[PBEsol on HSE06 geometries] MgO (Fm-3m), Ga on Mg's site next to Li on Mg's site, charge -1, spin 1/2, about C2v symmetry, nucleus: Mg with 6 O at 2.05 to 2.11 Å, 4.23 Å from the atom with the most spin, mean of 2 alike (remark: this charge is never the stable one; the isotropic part lacks core polarization): isotropic ²⁵Mg hyperfine coupling a = -8.71 MHz, axial ²⁵Mg hyperfine coupling b (A∥ = a + 2b) = -0.27 MHz
[HSE06] diamond-cubic germanium (Fd-3m, #227), Pd substitutional, net spin moment: 0 μB for charge 0, 1 μB for charge -1 (remark: the spin is unsure; the carrier changes its orbital on the way; such barriers missed their lab check, and real ones can be far lower): Marcus capture barrier (electron capture at charge 0) = 0.08 eV